Simulation summary

We ran HSEsol on Mg on Al's site next to Mg on Al's site in θ-Al2O3 in C2/m (in its lowest form at each charge) (remark: the pair may not be bound; the supercell may bias an open shell's anisotropy; not checked against measurements) and found that its linear strain dependence of the formation energy under in-plane biaxial tension on (001), defect charge -1, Fermi level pinned at the valence band edge is -243 meV/% and its formation energy strain slope, uniaxial tension ∥ [100], q = -1, E_F − E_VBM = 0 is -47 meV/%.

We ran DD-r²SCAN on Al_{Mg}-V_{Mg} in MgO (lowest-energy configuration for each charge state) (remark: the supercell may bias an open shell's anisotropy; not checked against measurements) and found that its lower bound over defect orientations of the formation energy change per unit tensile biaxial strain in the (001) plane, charge +1, Fermi level at VBM is -8 meV/%, its largest (most positive) strain derivative of the formation energy among defect orientations, (001) biaxial tension, charge state +1, Fermi level at the valence band maximum is 41 meV/%, its strain derivative of the defect formation energy for uniaxial stress along [110] (tensile strain positive), charge state +1, E_F at the VBM, minimum over defect orientations is -16 meV/% and its max ∂E_form/∂ε for [110] uniaxial stress, tension positive, maximum taken over orientations, charge state q = +1, ε_F = VBM is 19 meV/%.

We ran r²SCAN on Mg_{Zr}-Ti_{Zr} in monoclinic ZrO2 (lowest-energy configuration for each charge state) (remark: the pair may not be bound; the supercell may bias an open shell's anisotropy; not checked against measurements) and found that its linear strain dependence of the formation energy under in-plane biaxial tension on (001), defect charge -3, Fermi level pinned at the valence band edge is -43 meV/% and its formation energy strain slope, uniaxial tension ∥ [100], q = -3, E_F − E_VBM = 0 is -117 meV/%.

When Li_{Ga}-Zr_{Ga} in beta-Ga2O3 in C2/m, #12 (lowest-energy configuration for each charge state) is calculated with r²SCAN (remark: the supercell may bias an open shell's anisotropy; not checked against measurements), the formation energy sensitivity to equibiaxial tensile strain in the (001) plane for the defect with charge 0, ∂E_form/∂ε is -194 meV/% and the ∂E_form/∂ε for [100] uniaxial loading with free lateral relaxation, tensile strain positive, charge 0 is -61 meV/%.

We ran r²SCAN on Ca_{Y}-N_{O} in cubic Y2O3 (lowest-energy configuration for each charge state) (remark: the supercell may bias an open shell's anisotropy; not checked against measurements) and found that its lower bound over defect orientations of the formation energy change per unit tensile biaxial strain in the (001) plane, charge +2, Fermi level at VBM is -118 meV/%, its largest (most positive) strain derivative of the formation energy among defect orientations, (001) biaxial tension, charge state +2, Fermi level at the valence band maximum is -6 meV/%, its strain derivative of the defect formation energy for uniaxial stress along [110] (tensile strain positive), charge state +2, E_F at the VBM, minimum over defect orientations is -48 meV/% and its max ∂E_form/∂ε for [110] uniaxial stress, tension positive, maximum taken over orientations, charge state q = +2, ε_F = VBM is 35 meV/%.

We ran DD-r²SCAN on Al on Hf's site next to Nb on Hf's site in monoclinic HfO2 in P21/c (in its lowest form at each charge) (remark: the pair may not be bound; the supercell may bias an open shell's anisotropy; not checked against measurements) and found that its linear strain dependence of the formation energy under in-plane biaxial tension on (001), defect charge -2, Fermi level pinned at the valence band edge is 102 meV/% and its formation energy strain slope, uniaxial tension ∥ [100], q = -2, E_F − E_VBM = 0 is -94 meV/%.